Computed values

[HSE06] AlN, Cd dopant on an Al site (Cd_Al), N↑ − N↓ equivalent to 1 μB at q = 0 and 0 μB at q = -1: (0/−1) thermodynamic transition level above the valence band edge = 0.99 eV, (0/−1) thermodynamic transition level below the conduction band edge = 4.61 eV